Computed values

Formula	Symmetry	Functional	Result	experiment
BaBe2(PO4)2	P-3	r2SCAN meta-GGA	density 3.48 g/cm³; energy above competing phases -59 meV/atom; cohesive energy 5.94 eV/atom	BaBe2(PO4)2 (minjiangite, P6/mmm): density = 3.507 g/cm³ (single crystal, X-ray density)
SnTlNi₃Se₂	R-3m	r2SCAN meta-GGA	density 8.76 g/cm³; energy above competing phases 94 meV/atom; cohesive energy 3.73 eV/atom; states at Fermi level 0.61 per eV per atom	-
CuInCl4	I-4	rev-vdW-DF2	density 3.41 g/cm³; energy above competing phases 57 meV/atom	-
Li3AlICl5	R3	r2SCAN+rVV10	density 2.36 g/cm³; energy above competing phases 39 meV/atom; cohesive energy 3.50 eV/atom	-
NbZrC₂	R-3m	r2SCAN meta-GGA	density 7.16 g/cm³; energy above competing phases -12 meV/atom; cohesive energy 7.68 eV/atom; states at Fermi level 0.31 per eV per atom	-
Ca₃SrSb₂O	Imm2	r2SCAN meta-GGA	density 4.07 g/cm³; energy above competing phases 92 meV/atom; cohesive energy 4.07 eV/atom	-
SrCsF₃	R-3	r2SCAN meta-GGA	density 3.87 g/cm³; cohesive energy 4.64 eV/atom	-
NaAgSnO3	C2/m	r2SCAN meta-GGA	density 6.40 g/cm³; energy above competing phases 55 meV/atom; cohesive energy 4.03 eV/atom	-